Computed values

At the r2SCAN level, Sr4Sb4Bi3P (I4mm) shows a computed band gap of 0.00 eV.

At the PET-OMat-S (machine-learned potential) level, the (100) facet of NbO4V (I-4m2) (film 7.8 angstroms in thickness) shows a surface energy of 0.65 J/m2.